DFT results

Calculations on triclinic Na4FeO4 (P-1, no. 2) with r2SCAN+U yield a ΔEf of -1.61 eV atom⁻¹. Calculations on Nd2NCl (P63/mmc) with r2SCAN meta-GGA (remark: 4f moments left out) yield a magnetic moment per atom of 0.00 Bohr magnetons per atom. With r2SCAN+U, we obtain for CaTiV(PO4)3 (R3c) an average volume per atom of 12.8 A^3/atom. Calculations on Al6C3N2 (R-3m) with r2SCAN+rVV10 yield a G-modulus of 119 GPa and a Young's modulus (Y) of 293 GPa. Calculations on orthorhombic K2CuAs (Cmcm, no. 63) with r2SCAN+rVV10 yield a magnetic moment per atom of 0.00 Bohr magnetons per atom. Calculations on monoclinic Bi4MgO9 (P2/c, no. 13) with HSE06, with r2SCAN's spin-orbit correction yield a computed absorber energy bandgap (Eg) in the photodiode of 2.39 eV. Calculations on the rhombohedral Sc4ZnAl3 (10-14) surface (R-3m, no. 166) with r2SCAN meta-GGA yield a surface energy σ of 1.64 J m⁻². Calculations on the (01-18) surface of PrAgAl2 (R-3m) with r2SCAN meta-GGA yield a surface energy σ of 1.22 J m⁻².